First-principles data

(20-1) Na6LiBa2 surface (C2/m, no. 12) / r2SCAN+rVV10 (remark: perhaps lowered by a distortion) / surface energy σ 0.32 J/m2
full-Heusler Sr2AuBi / r2SCAN+rVV10 / atomic volume 31.0 Å³ per atom